First-principles data

| formula | symmetry | method | result |
|---|---|---|---|
| Au3PO4 | C2/c, No. 15 | r2SCAN | average volume per atom 15.9 Å3/atom |
| (110) GaAs substrate covered with 3 atomic planes of MgS followed by Ca | - | LDA | ΦBn 0.638 eV; ideal work of separation 1.44 J/m2 |
| Rh2GaSn2 | P-3m1, No. 164 | r2SCAN | enthalpy of formation -0.49 eV atom⁻¹ |
| BaMgPt(0 0 1) surface | P4/nmm, No. 129 | r2SCAN+rVV10 | work function 2.37 eV |